Calculated properties

- alpha-Al2O3, W_{i} center, charge 0, atom: Al with 6 O at 1.82 to 2.04 Å, 4.7 Å from the defect: HSE06 ΔSCF on r2SCAN geometries (remark: such values missed their lab check, which had only other elements) ΔBE(Al 2p) vs. defect-free bulk 0.37 eV
- wurtzite AlN (P63mc), interstitial H next to interstitial N, charge 0, atom: Al with 5 N at 1.87 to 2.10 Å, 1.9 Å from the defect: PBEsol ΔSCF on r2SCAN geometries (remark: such values missed their lab check, which had only other elements) ΔBE(Al 2p) vs. defect-free bulk 0.04 eV